First-principles data

TaNb3C4 [Pm-3m] | DFT-PBEsol | logarithmic average phonon frequency ω_log: 27.6 meV | defect-free London length λL: 35 nm | coherence length ξ of the defect-free superconductor: 61 nm | Fermi-surface variation of the superconducting energy gap Δ: 27 % | electron–phonon coupling constant times mean square phonon energy: 1280 meV²
Sr3Ni2(CN2)N2 [No. 115] | DFT-r2SCAN | mass density: 4.66 g/cm3 | energy relative to the most stable decomposition products: 43 meV atom⁻¹ | cohesive energy: 4.89 eV/atom | DOS at the Fermi level: 0.26 per eV per atom